We ran LAK on r²SCAN geometries on an O atom (neighbours Zn at 1.87 Å (which has 4 O), In at 2.03 Å (4 O), In at 2.09 Å (4 O); 2.02 Å from the defect) at an O vacancy holding one H (charge 0; as H on metal; the missing O was bonded to 3 In and 1 Zn; nearest metals In at 1.8 Å, Zn at 2.2 Å, In at 2.5 Å, In at 2.7 Å and In at 2.8 Å) in reduced-density amorphous InGaZnO4 (ρ = 5.53 g cm⁻³) (remark: not checked against measurements; a learned potential made the glass; it may ionize in a larger cell; this form is never the stable one in HSE06) and found that its isotropic ¹⁷O hyperfine constant a_iso is -35.7 MHz, its principal ¹⁷O hyperfine coupling constant of smallest magnitude is -26.0 MHz, its principal ¹⁷O HFCC (middle in magnitude) is -26.1 MHz and its ¹⁷O HFC tensor principal value of greatest magnitude is -55.0 MHz.
When an O atom (neighbours Zn at 1.94 Å (which has 3 O), Zn at 1.97 Å (4 O), Zn at 2.00 Å (4 O), Zn at 2.12 Å (5 O); 3.02 Å from the defect) at an O vacancy (charge +1; the missing O was bonded to 1 In, 1 Ga and 2 Zn; nearest metals Zn at 1.8 Å, Zn at 1.9 Å, Ga at 2.3 Å, In at 2.5 Å and Zn at 2.8 Å) in amorphous In-Ga-Zn oxide (In:Ga:Zn = 1:3:6) is calculated with LAK on r²SCAN geometries (remark: not checked against measurements; a learned potential made the glass; this form is never the stable one in HSE06), the isotropic ¹⁷O hyperfine constant a_iso is -48.8 MHz, the principal ¹⁷O hyperfine coupling constant of smallest magnitude is -39.3 MHz, the principal ¹⁷O HFCC (middle in magnitude) is -39.4 MHz and the ¹⁷O HFC tensor principal value of greatest magnitude is -67.8 MHz.
When an O atom (neighbours Ga at 1.84 Å (which has 4 O), Zn at 1.90 Å (3 O), Zn at 1.93 Å (4 O); 2.9 Å from the defect) at an O vacancy (charge +1; the missing O was bonded to 1 Ga and 2 Zn; nearest metals Ga at 1.6 Å, Zn at 1.9 Å, Zn at 1.9 Å, Zn at 3.4 Å and Zn at 3.5 Å) in a-GaZnO (Ga:Zn = 1:1) is calculated with HSE06 on r²SCAN geometries (remark: not checked against measurements; a learned potential made the glass; this form is never the stable one in HSE06), the isotropic ¹⁷O hyperfine constant a_iso is -48.5 MHz, the principal ¹⁷O hyperfine coupling constant of smallest magnitude is -42.4 MHz, the principal ¹⁷O HFCC (middle in magnitude) is -43.0 MHz and the ¹⁷O HFC tensor principal value of greatest magnitude is -60.0 MHz.
When an O atom (neighbours Ga at 1.88 Å (which has 5 O), Zn at 1.98 Å (4 O), In at 2.22 Å (4 O), In at 2.49 Å (6 O); 3.49 Å from the defect) at an O vacancy (charge +1; the missing O was bonded to 4 In; nearest metals In at 2.2 Å, In at 2.2 Å, In at 2.3 Å, In at 2.3 Å and Ga at 3.8 Å) in non-crystalline In–Ga–Zn oxide with [In]:[Ga]:[Zn] = 3:1:1 is calculated with HSE06 on r²SCAN geometries (remark: not checked against measurements; a learned potential made the glass; it may ionize in a larger cell; this form is never the stable one in HSE06), the isotropic ¹⁷O hyperfine constant a_iso is -33.9 MHz, the principal ¹⁷O hyperfine coupling constant of smallest magnitude is -26.1 MHz, the principal ¹⁷O HFCC (middle in magnitude) is -26.3 MHz and the ¹⁷O HFC tensor principal value of greatest magnitude is -49.2 MHz.